Computed values

Ba1 In2 P1 (space group P4/nmm) was studied in DFT (r2SCAN), where its ρ_calc equals 5.17 g cm⁻³, its decomposition energy (negative if stable) equals 86 meV per atom, its cohesive energy equals 3.23 eV/atom and its Fermi-level density of states equals 0.31 per eV per atom.
I3 Li1 (space group P4₂/m) was studied in DFT (r2SCAN), where its ρ_calc equals 3.55 g cm⁻³, its decomposition energy (negative if stable) equals 30 meV per atom and its cohesive energy equals 2.00 eV/atom.
Zr2BTe (space group P63/mmc) was studied in r²SCAN+rVV10, where its ρ_calc equals 6.90 g cm⁻³, its cohesive energy equals 6.13 eV/atom and its Fermi-level density of states equals 0.528 per eV per atom.
La1 O1 S1 (space group C2/m) was studied in r²SCAN+rVV10, where its ρ_calc equals 5.42 g cm⁻³ and its cohesive energy equals 6.30 eV/atom.
Within DFT (PBE), LiRuGaAl (space group F-43m) is found to have a ρ_calc of 6.16 g cm⁻³, a decomposition energy (negative if stable) of 85 meV per atom, a cohesive energy of 4.01 eV/atom and a Fermi-level density of states of 0.40 per eV per atom.
Within DFT (PBEsol), Ba1 C4 Cd1 (space group Fmmm) is found to have a ρ_calc of 4.79 g cm⁻³ and a Fermi-level density of states of 0.43 per eV per atom.
Within DFT (r2SCAN), Au1 In1 Li2 (space group F4̄3m) is found to have a ρ_calc of 7.96 g cm⁻³, a decomposition energy (negative if stable) of -33 meV per atom, a cohesive energy of 2.76 eV/atom and a Fermi-level density of states of 0.30 per eV per atom.
Within DFT (r2SCAN), Pt5 Sb1 Tl1 (space group P4/mmm) is found to have a ρ_calc of 17.32 g cm⁻³, a decomposition energy (negative if stable) of 18 meV per atom, a cohesive energy of 4.91 eV/atom and a Fermi-level density of states of 0.17 per eV per atom.